Simulation summary

TiN (100), bare, reaction RuCpEt(CO)2 → Ru(C5H5)(CO)2* + Et* (RuCpEt(CO)2 = dicarbonyl(cyclopentadienyl)(ethyl)ruthenium) at a full inhibitor layer of acetylacetone (enol) (bound by Hacac → C5H7O2* + ½ H2; 3.4 per nm²), less one molecule per cell,, lateral cell area: 1.78 nm² by rev-vdW-DF2//r²SCAN+rVV10 (remark: not checked against measurements) -> adsorbed-product state energy with respect to the isolated reactants -0.47 eV
bare Ru(0001) surface, reaction AlEt3 → AlEt2* + Et* (AlEt3 = triethylaluminium) at a full inhibitor layer of butanethiol (bound by BuSH → C4H9S* + ½ H2; 5.7 per nm²), less one molecule per cell,, surface cell area 1.57 nm², p = 10 Pa by transition-state theory on rev-vdW-DF2//r²SCAN+rVV10 (remark: not checked against measurements; from a constrained structure, not a true saddle; the product can fall back, so it assumes a further step that takes 1 s; the top may be a constrained point on the way into the layer; with estimated vibrations) -> log10 of the net turnover frequency in s⁻¹ at 150 °C, neglecting competing reactions -11.2, log10 of the net turnover frequency in s⁻¹ at 250 °C, neglecting competing reactions -12.1, log10 of the net turnover frequency in s⁻¹ at 350 °C, neglecting competing reactions -12.7
amorphous Si3N4 with 4.3 NH2 and 4.3 NH per nm², reaction [C2H4S2]H* + Ru(EtCp)2 → [C2H4S2]Ru(EtCp)* + EtCpH (Ru(EtCp)2 = bis(ethylcyclopentadienyl)ruthenium) at a full inhibitor layer of 1,2-ethanedithiol (bound by ethanedithiol + NH2* → C2H5S2* + NH3; 3.4 per nm²), 1.16 nm² cell by ωB97M-V//r²SCAN+rVV10 (remark: not checked against measurements; crowded by its periodic images; its edge-sharing tetrahedra may be unusually reactive; one patch of a glass that a learned potential made; the reference layer relaxed to a lower form; the slab has a lower form) -> surface reaction barrier starting from the adsorbed state 2.19 eV
bare W(110), reaction CHO2* + H2 → HCOOH + H* at a full inhibitor layer of HCOOH (bound by HCOOH → CHO2* + ½ H2; 7.4 per nm²), 1.48 nm² cell, gas at 10 Pa by transition-state theory on r²SCAN+rVV10 (remark: this method missed its lab check on layers' densities and losses) -> EA (Arrhenius) for volatile product desorption at 250 °C 1.10 eV, log10 of the product desorption prefactor in s⁻¹ (250 °C) 17.3, log10 k in s⁻¹ for the product desorption step at 250 °C 6.8
aminated monoclinic HfO2(001) surface with 3.8 NH2 and 3.8 OH groups per nm² (all in bridging sites), reaction O-H* + MoCl5 → O-MoCl4* + HCl, surface cell area 1.06 nm², p = 10 Pa by transition-state theory on rev-vdW-DF2//r²SCAN+rVV10 (remark: this method missed its lab check on sticking probabilities; the slab has a lower form; with estimated vibrations) -> log10 of the rate constant of the reverse reaction in s⁻¹ at 250 °C 10.5, log10 of the reaction probability per impingement at T = 250 °C 0.0
bare Cu(111) surface, reaction HfCl4 → HfCl3* + Cl* at a full inhibitor layer of phenol (bound by phenol → C6H5O* + ½ H2; 4.7 per nm²), less one molecule per cell,, surface cell area 1.48 nm², p = 10 Pa by transition-state theory on optB88-vdW//r²SCAN+rVV10 (remark: not checked against measurements; from a constrained structure, not a true saddle; the inhibitors move aside, over an unknown barrier; the product can fall back, so it assumes a further step that takes 1 s; with estimated vibrations) -> log10 of the net turnover frequency in s⁻¹ at 150 °C, neglecting competing reactions -13.2, log10 of the net turnover frequency in s⁻¹ at 250 °C, neglecting competing reactions -13.0, log10 of the net turnover frequency in s⁻¹ at 350 °C, neglecting competing reactions -12.8
Mo(110) with a (2×1) overlayer of 0.5 ML O in threefold hollow sites, reaction Ru(EtCp)2 → C14H17Ru* + H* (by C-H scission, on the surface's metal atoms; Ru(EtCp)2 = bis(ethylcyclopentadienyl)ruthenium) at a full inhibitor layer of aniline (bound by aniline → C6H6N* + ½ H2; 3.9 per nm²), less one molecule per cell,, lateral cell area: 1.82 nm² by optB88-vdW//r²SCAN+rVV10 (remark: not checked against measurements) -> ETS relative to the separated reactants 0.60 eV, surface reaction barrier starting from the adsorbed state 1.57 eV, TS energy on the inhibited surface relative to that on the uninhibited surface, each at its best site 0.98 eV, adsorbed-product state energy with respect to the isolated reactants -0.08 eV
(2×1)-reconstructed Si(100) with each dimer capped by one NH2 and one H (NH2 groups all on the same side of the row), reaction N-H* + Hf(MeCp)2Me(OMe) → N-Hf(MeCp)2Me* + MeOH (Hf(MeCp)2Me(OMe) = methoxo(methyl)bis(methylcyclopentadienyl)hafnium), lateral cell area: 1.18 nm² by r²SCAN+rVV10 -> product-state length of the newly formed Hf–N bond 2.10 Å
amorphous Al2O3 with 7.2 OH/nm², GaCl3 adsorbed on a full inhibitor layer of aniline (bound by aniline + OH* → C6H6N* + H2O; 4.5 per nm²), less one molecule per cell,, lateral cell area: 1.11 nm² by r²SCAN+rVV10 (remark: not checked against measurements; it binds more strongly between the inhibitors; one patch of a glass that a learned potential made; the slab has a lower form) -> molecular ΔE_ads (negative for binding) -1.27 eV
amorphous SiO2 with 4.1 OH/nm², reaction [C6H5O]* + HfCl4 → Cl* + [C6H5O]HfCl3 at a full inhibitor layer of phenol (bound by phenol + OH* → C6H5O* + H2O; 4.1 per nm²), less one molecule per cell,, surface cell area 1.45 nm², p = 10 Pa by transition-state theory on optB88-vdW//r²SCAN+rVV10 (remark: not checked against measurements; an unconfirmed saddle; one patch of a glass that a learned potential made; the slab has a lower form; with estimated vibrations) -> log10 of the net turnover frequency in s⁻¹ at 150 °C, neglecting competing reactions -8.5, log10 of the net turnover frequency in s⁻¹ at 250 °C, neglecting competing reactions -7.1, log10 of the net turnover frequency in s⁻¹ at 350 °C, neglecting competing reactions -6.1
amorphous MoO3 with 4.1 OH per nm² (a model of molybdenum's native oxide), reaction [C2H3O2]* + MoO2Cl2 → Cl* + [C2H3O2]MoO2Cl* at a full inhibitor layer of acetic acid (bound by AcOH + OH* → C2H3O2* + H2O; 4.1 per nm²), 1.46 nm² cell by optB88-vdW//r²SCAN+rVV10 (remark: not checked against measurements; a structure isn't fully relaxed; from a constrained structure, not a true saddle; one patch of a glass that a learned potential made; the reference layer relaxed to a lower form) -> ETS relative to the separated reactants 0.07 eV, surface reaction barrier starting from the adsorbed state 0.87 eV
amorphous Ta2O5 with 4.7 OH per nm², carrying the product of O-H* + RuCpEt(CO)2 → O-Ru(C5H5)(CO)2* + C2H6, reaction Ru(C5H5)(CO)2* + H2 → RuH(CO)2* + CpH, 1.27 nm² cell, gas at 10 Pa by transition-state theory on HSE06-D3(BJ)//r²SCAN+rVV10 (remark: not checked against measurements; a higher saddle may lie on the way; one patch of a glass that a learned potential made; other bonds change too; the slab has a lower form) -> log10 of the net turnover frequency in s⁻¹ at 150 °C, neglecting competing reactions -12.4, log10 of the net turnover frequency in s⁻¹ at 250 °C, neglecting competing reactions -9.6, log10 of the net turnover frequency in s⁻¹ at 350 °C, neglecting competing reactions -7.7, log10 of the net turnover frequency in s⁻¹ at 450 °C, neglecting competing reactions -6.4
hydroxylated (0001) face of hexagonal La2O3 at an areal OH density of 10.0 nm⁻², reaction O-H* + HfCl4 → O-HfCl3* + HCl at a full inhibitor layer of butanethiol (bound by BuSH + OH* → C4H9S* + H2O; 5.8 per nm²), less one molecule per cell,, surface cell area 1.20 nm², p = 10 Pa by transition-state theory on rev-vdW-DF2//r²SCAN+rVV10 (remark: not checked against measurements; from a constrained structure, not a true saddle; the slab has a lower form; the surface has many forms, and lower ones may exist; the true top may be higher; with estimated vibrations) -> Arrhenius parameter Ea for the rate constant from the adsorbed state at 250 °C 0.68 eV, log10 of the forward rate constant from the adsorbed state (s⁻¹) at 250 °C 5.7, log10 of the reaction probability per impingement at T = 250 °C -7.2
amorphous Si2N2O with 1.7 NH2, 3.4 OH and 3.4 NH per nm², reaction N-H* + Ru(PhEt)(Et-chd) → N-Ru(PhEt)(Et-chd·H)* (Ru(PhEt)(Et-chd) = (1-ethyl-1,4-cyclohexadiene)(ethylbenzene)ruthenium), 1.18 nm² cell by optB88-vdW//r²SCAN+rVV10 (remark: r2SCAN+rVV10 missed its lab check on barriers; a lower path may exist; its edge-sharing tetrahedra may be unusually reactive; one patch of a glass that a learned potential made; the slab has a lower form) -> surface reaction barrier starting from the adsorbed state 1.73 eV, ETS relative to the separated reactants 0.56 eV
OH-terminated wz-CoO(0001), 5.7 bridge-bonded OH per nm², a model for cobalt's native oxide, reaction Ru(tmm)(CO)3 → C7H5O3Ru* + H* (by C-H scission, and then H2O leaves to the gas; Ru(tmm)(CO)3 = tricarbonyl(trimethylenemethane)ruthenium) at a full inhibitor layer of butanethiol (bound by BuSH + OH* → C4H9S* + H2O; 5.7 per nm²), less one molecule per cell,, lateral cell area: 1.40 nm² by optB88-vdW//r²SCAN+rVV10 (remark: not checked against measurements; this method nearly closes the oxide's gap) -> adsorbed-product state energy with respect to the isolated reactants 1.79 eV, reaction energy between isolated reactants and isolated products 2.02 eV
hydroxylated (-111) surface of monoclinic ZrO2, with 4.5 bridging OH groups per nm², MoCl5 adsorbed on a full inhibitor layer of ethanol (bound by EtOH + OH* → C2H5O* + H2O; 4.5 per nm²), less one molecule per cell,, lateral cell area: 1.33 nm² by transition-state theory on optB88-vdW//r²SCAN+rVV10 (remark: not checked against measurements; with estimated vibrations) -> activation energy of non-dissociative desorption at 400 °C (Arrhenius) 1.65 eV, log10 of the rate constant for non-dissociative desorption in s⁻¹ at 250 °C 1.9, log10 of the rate constant for non-dissociative desorption in s⁻¹ at 400 °C 5.4, log10 of the rate constant for non-dissociative desorption in s⁻¹ at 550 °C 7.7
Cu2O(100) with 5.6 bridging OH per nm² (a model of copper's native oxide), carrying the product of O-H* + RuCpEt(CO)2 → O-RuEt(CO)2* + CpH, reaction RuEt(CO)2* + H2 → RuH(CO)2* + C2H6, surface cell area 1.43 nm², p = 10 Pa by transition-state theory on rev-vdW-DF2//r²SCAN+rVV10 (remark: not checked against measurements; its electronic state is in doubt; the path was followed in a higher electronic state; the precursor's own reaction is doubtful) -> EA (Arrhenius) for volatile product desorption at 250 °C 0.17 eV, log10 k in s⁻¹ for the product desorption step at 250 °C 12.5
pristine C54-TiSi2(001), reaction C4H7O* + H2O → butanal + OH* at a full inhibitor layer of butanal (bound by butanal → C4H7O* + H*; 3.8 per nm²), lateral cell area: 1.57 nm² by rev-vdW-DF2//r²SCAN+rVV10 (remark: r2SCAN+rVV10 missed its lab check on layers' densities and losses; the saddle covers only part of the step; the slab has a lower form) -> surface reaction barrier starting from the adsorbed state 0.16 eV, ETS relative to the separated reactants -0.31 eV